r2SCAN predicts that hexagonal CaAl2O4(11-20) (Ca6O6-terminated, with O beneath, from the bulk band edges) has an IP of 5.63 eV. r2SCAN predicts that Ge1 P4 Si1 Zn2(101) in I-4, tetragonal (Zn-terminated, with P and Ge beneath) has an electron work function of 4.71 eV.